compound, symmetry, method, result, measured
pucherite (BiVO4), -, r²SCAN, hole mass (along c) 0.61 m_e; hole mass (along b) 1.4 m_e; hole mass (along a) 3.2 m_e, -
Tl4TeSe2, No. 63, r²SCAN+rVV10, states at the Fermi level 0.13 per eV per atom, -
Ba2TiS4, P21/c, r²SCAN+rVV10 shifted to the HSE06 gap, refractive index at long wavelengths 2.31; electronic permittivity 5.32; refractive index at 589 nm 2.45; birefringence at long wavelengths 0.031; birefringence at 589 nm 0.033; Abbe number 11, -
Au2Zn5, No. 15, r²SCAN, bulk modulus 103 GPa, -
Ba4RhAsBr2, No. 10, r²SCAN+rVV10 shifted to the HSE06 gap, refractive index at long wavelengths 2.73; electronic permittivity 7.46; refractive index at 589 nm 3.59; birefringence at long wavelengths 0.169; birefringence at 589 nm 0.581; onset of direct absorption at 1 per μm 1.58 eV, -
SnS, No. 70, r²SCAN+rVV10, density 5.07 g/cm³, "SnS (herzenbergite, Pnma): density 5.2 g/cm³ (from X-ray cell)"
PrAs, Fm-3m, r²SCAN+rVV10, interband ε2 (0.5 eV) 5.2; interband ε2 (0.75 eV) 12; interband ε2 (1 eV) 12; interband ε2 (1.25 eV) 12; interband ε2 (1.5 eV) 11; interband ε2 (2 eV) 8.9, -
SnP4O12, No. 15, r²SCAN, calculated least direct gap with spin-orbit coupling 3.91 eV, -
Sr2PdCuP2, No. 187, r²SCAN, absorption of a small sphere in water (400 to 700 nm) 16 μm²/μm³; absorption of a small sphere in water (700 to 1350 nm) 11 μm²/μm³, -
In2PaI4Cl2, No. 12, HSE06, calculated band gap 2.92 eV, -
Cs2Ni2RhS4, No. 69, r²SCAN+rVV10, mean Bader basin volume (Cs) 34.4 Å³; mean Bader basin volume (Ni) 13.2 Å³; mean Bader basin volume (Rh) 19.4 Å³; mean Bader basin volume (S) 25.4 Å³, -
Ce6ZnSi2S14, No. 143, r²SCAN, "electrons per atom (filled shells, S 3p) 4.7; band centre from the valence band top (filled shells, S 3p) -3.29 eV", -